{"formula": "Ir2Pt", "sg": "P-3m1", "case": "(0001) facet, 20.0 Å slab", "xc": "DFT (r2SCAN)", "work function [eV]": 5.68}
{"formula": "BaPdO3", "sg": "C2/m", "case": "(010) facet, 8.4 Å slab", "xc": "r2SCAN+D3(BJ)", "electron affinity [eV]": 4.04}